Calculated properties

Formula	System	Functional	Remark	Result
wurtzite Al0.75Sc0.25N with Ge on 12.5% of the cation sites and compensating vacancies on 4.17% of the cation sites	stress-free, one quasi-random Al28Sc12Ge6N48 cell, uniform polarization reversal through the layered hexagonal structure	HSE06 on r2SCAN+rVV10 geometries	-	calculated bandgap (at the transition state) 3.38 eV
180° domain wall on the (100) plane of Pca2_1 HfO2	with the tetragonal pattern kept and the polar layers shifted by half a cell, strained across the polar axis by 0% along a and +1.5% along b	r2SCAN+rVV10	not checked against measurements	calculated bandgap (of a single domain, on the supercell's k-mesh) 4.96 eV; calculated bandgap (with the walls, on the supercell's k-mesh) 4.86 eV; E_VBM − E_VBM(single domain) 0.00 eV; CBM shift with respect to the single domain -0.10 eV
Y-doped wurtzite AlN with Y on 16.7% of cation sites, filling adjacent (0001) planes one after another	stress-free, Al40Y8N48 cell	HSE06 on r2SCAN+rVV10 geometries	this method missed its lab check	calculated bandgap (counting any defect levels) 4.01 eV
Si/C co-substituted wurtzite Al0.75Sc0.25N (2.08% of cation sites Si, 2.08% of anion sites C)	stress-free, one quasi-random Al35Sc12SiCN47 cell	LDA	the same calculation in HSE06 missed its lab check	calculated bandgap (counting any defect levels) 2.89 eV
HfO2 with the monoclinic P21/c structure, Al acceptors on 6.25% of the cation sublattice, O-site vacancies (1.56%) providing charge compensation	clamped to the polar phase's (001) plane at -1% biaxial strain, in its own lowest orientation, one quasi-random Hf30Al2O63 cell	HSE06 on r2SCAN+rVV10 geometries	not checked against measurements	calculated bandgap (counting any defect levels) 5.71 eV
polar orthorhombic ZrO2 (space group 29) with cation-site La at 6.25% and compensating O vacancies on 1.56% of the O sublattice	(001) film at +2% biaxial strain, one quasi-random Zr30La2O63 cell	PBEsol	not checked against measurements	calculated bandgap (counting any defect levels) 3.36 eV
B4 Zn0.67Mg0.33O with 6.25 uncompensated O vacancies per 100 O sites	stress-free, one quasi-random Zn32Mg16O45 cell, lowest unconstrained path found for polarization reversal in 48 formula units	HSE06 on r2SCAN+rVV10 geometries	-	calculated bandgap (at the transition state) 3.40 eV
HfO2 in the orthorhombic Pbcn structure with 3.12% Ca on the cation sublattice and 1.56% charge-compensating vacancies on the O sublattice	stress-free, one quasi-random Hf31CaO63 cell	PBEsol	not checked against measurements	calculated bandgap (counting any defect levels) 3.82 eV